* dimanganese arsenide [P4/nmm, tetragonal], spins alternating (110) planes: r²SCAN density of states within about 0.2 eV of the Fermi level 0.470 states/eV per atom, spin polarisation near the Fermi level 44.48 %, largest spin moment on one atom 3.640 μB [experiment: Mn2As (Cu2Sb (C38) type, P4/nmm): ordered moment = 3.5 μB (for Mn, 298 K, B site, neutron diffraction)]
* BiSbSe3, isolated sheet: PBE+D3 energy of formation -0.26 eV per atom
* Pt3S2Se4 [P3m1, trigonal]: PBEsol (remark: doubtful) density of states within about 0.2 eV of the Fermi level 0.209 states/eV per atom
* Fe7PtMnNi5 [P4mm, tetragonal]: MACE-MPA-0 (machine-learned potential) bulk modulus 174 GPa